{"formula": "InGa2Al2P5", "sg": "I-4m2, #119", "xc": "r2SCAN meta-GGA", "transverse elastic wave velocity in the polycrystal [km s⁻¹]": 3.710, "Θ_D (elastic) [K]": 442.3}
{"formula": "MgCaNi2P2", "sg": "P-3m1, #164", "xc": "r2SCAN meta-GGA", "E_f [eV/atom]": -0.80}